Calculated properties

Calculations on an H atom (neighbours Ga at 1.61 Å (which has 3 O); nearest O at 2.77 and 2.77 Å) at an O vacancy holding one H (charge 0; as H on metal; the missing O was bonded to 2 In and 1 Ga; nearest metals Ga at 1.9 Å, In at 2.3 Å, In at 2.4 Å, In at 2.9 Å and Ga at 3.2 Å) in amorphous InGaZnO4 of low density (5.24 g/cm³) with HSE06 on r2SCAN geometries (remark: not checked against measurements; a learned potential made the glass; this form is never the stable one in HSE06) yield an isotropic hyperfine constant A_iso of ¹H of 33.4 MHz, a ¹H hyperfine coupling tensor principal component (smallest in magnitude) of 29.3 MHz, a ¹H hyperfine coupling tensor principal component (intermediate in magnitude) of 30.5 MHz and a ¹H hyperfine interaction along the principal axis of strongest coupling of 40.5 MHz.